Calculated properties

hexagonal Pt4PrB (P6/mmm), (10-11) slab, top layer Pr, then Pt and, on the other side, top layer Pt, then Pt and 2 Pt by r2SCAN => mean surface energy 1.73 J/m², mean tensile surface stress averaged over directions 2.3 N/m
trigonal VTa2Ba3O9 (P-3m1), (01-11) slab, top layer Ta2VO6, then Ba3O3 and, on the other side, top layer Ba3O3, then Ta2VO6 by r²SCAN+U (remark: The ionisation energy lies outside the usual range, so it may be wrong) => mean surface energy 1.29 J/m², mean tensile surface stress averaged over directions 1.9 N/m
orthorhombic InAu3Mg2Y3 (Amm2), (131) slab, top layer a half layer of MgAu, then Y and, on the other side, top layer a half layer of MgAu, then 2 Au by r2SCAN => mean surface energy 1.15 J/m², mean tensile surface stress averaged over directions 0.7 N/m
orthorhombic Al2InPd3Y3 (Amm2), (011) slab, top layer YAl, then Pd and, on the other side, top layer In, then Pd by r2SCAN => mean surface energy 1.33 J/m², mean tensile surface stress averaged over directions 0.9 N/m